Computed values

formula, system, theory, remark, smallest bond length d(O–Zn) [angstrom], d_max(O–Zn) [angstrom], O–Ti bond length to the adsorbate [angstrom]
unfunctionalized (101̄0) face of ZnO in the wurtzite structure, "surface O atom (bonded to 3 Zn, and to Ti of the adsorbate; level with the adsorbate-free surface's top heavy atom; one of 2 alike) beside the adsorbed product of the step Ti(OiPr)4 → Ti(OiPr)3* + OiPr*, adsorbed at a surface density of 0.75 × 10¹⁴ per cm²", r2SCAN+rVV10, the product may have lower forms, 2.01, 2.09, 1.96